DFT results

r2SCAN+D4 predicts that CdAsS2Br (C2/m) (remark: without LO-TO splitting) has a highest Γ-point phonon frequency of 366 cm-1. PET-OMat-S (machine-learned potential) predicts that BaSe (P63/mmc) has an orientation-averaged phonon thermal conductivity at 300 K of 3.814 W/(m K), a κL perpendicular to c at 300 K of 3.588 W/(m K), a c-axis lattice thermal conductivity at 300 K of 4.265 W/(m K) and a lattice thermal conductivity (κxx + κyy + κzz)/3 at 300 K with one isotope per element of 3.881 W/(m K). HSE06 hybrid DFT gives InGa2BAs4 (R3m) an elastic stiffness c44 of 40.99 GPa, a Poisson's ratio from the Hill-averaged bulk and shear moduli of 0.255, an empirically predicted hardness HV of 6.599 GPa, an isotropic aggregate VP of 4.983 km/s, an isotropic aggregate VS of 2.857 km/s and an elastic-constant Debye temperature TD of 337.8 K. GGA-PBEsol gives MoPt2-type VPt2 (Immm) (-2.25% biaxial strain in the (010) plane, other dimensions held) a near-Fermi-level density of states (DOS, window half-width ≈ 0.2 eV) of 0.623 states/eV per atom, an average band velocity magnitude at EF of 5.111 10⁵ m/s, an elastic strain energy of 29.23 meV/atom and a mean in-plane stress σ∥ (positive = tensile) of -15.60 GPa. HSE06 hybrid DFT gives PdAuIn2 (P4/mmm) (at 15 GPa) a calculated band-gap energy of 0.00 eV. SCAN gives TaNb3 (P2/m) (on the lattice of TaMo3) (remark: doubtful) an average band velocity magnitude at EF of 4.762 10⁵ m/s. GGA-PBEsol gives AlInN2 (P-4m2) (+2% uniaxial strain along [100]) a calculated lowest direct bandgap of 1.037 eV. Measurements on Al0.5In0.5N (alloy, wurtzite, P63mc) find an optical gap of 2.56 eV (film, sputtered on sapphire, degenerate n-type 10^20-10^21 cm-3, Burstein-Moss shifted). PET-MAD-S 1.6 (machine-learned potential) predicts that InAl4As4Sb (I-4m2) has an elastic stiffness c44 of 44.41 GPa, a Poisson's ratio from the Hill-averaged bulk and shear moduli of 0.268, an empirically predicted hardness HV of 5.077 GPa, an isotropic aggregate VP of 5.005 km/s, an isotropic aggregate VS of 2.816 km/s and an elastic-constant Debye temperature TD of 318.0 K. HSE06 hybrid DFT predicts that W2TiSi2C5 (R3m) (+2% uniaxial strain along [0001]) has a near-Fermi-level density of states (DOS, window half-width ≈ 0.2 eV) of 0.256 states/eV per atom, an elastic strain energy of 5.212 meV/atom and a σ (uniaxial, tension positive) of 7.288 GPa. r2SCAN meta-GGA predicts that HfNbN2 (P-3m1) has a room-temperature resistivity of 65.2 micro-ohm cm. PET-MAD-S 1.6 (machine-learned potential) predicts that Al7P2As2Sb3 (I-4m2) has an elastic stiffness c44 of 46.38 GPa, a Poisson's ratio from the Hill-averaged bulk and shear moduli of 0.262, an empirically predicted hardness HV of 5.340 GPa, an isotropic aggregate VP of 5.474 km/s, an isotropic aggregate VS of 3.111 km/s and an elastic-constant Debye temperature TD of 352.8 K. PBEsol+DMFT gives LaTiBN (P4/nmm) a largest paramagnetic-state d-shell local moment at long times of 0.574 Bohr magnetons, a largest equal-time local magnetic moment of any d shell of 1.707 Bohr magnetons and a QP mass enhancement of 1.452.